Simulation summary

Task: estimate the r²SCAN+rVV10 result for Al-doped m-Hf0.5Zr0.5O2 (P21/c), 6.25 cat% Al, with 1.56% compensating O vacancies (in-plane lattice fixed to the polar phase's (001) plane at +3% biaxial strain, most stable orientation of this phase, one Hf15Zr15Al2O63 special quasirandom structure).
Answer: mean Bader charge of Al 2.59 e, mean Bader charge of Hf 2.72 e, mean Bader charge of Zr 2.68 e and mean Bader charge of O -1.37 e